Simulation summary

At the HSE06 level, a-HfO₂/a-InGa₃Zn₂O₈ interface with a nearby oxygen vacancy (5.8 Å deep in the a-HfO₂ layer measured from interface 1, bonded to 4 Hf) (remark: one site in one model; shallow levels aren't counted; a lower structure may be missing) shows a stable charge across the gap of amorphous InGa3Zn2O8 of 2 e.